Formula  Symmetry  System  Theory  Result
Bi2LaO4I  P4/mmm, No. 123  -  HSE06 hybrid DFT  calculated Eg^dir 2.461 eV
Ir2FeMo  P4/mmm, No. 123  -1.2% [001] uniaxial strain  r2SCAN meta-GGA  atomic volume 13 Å³/atom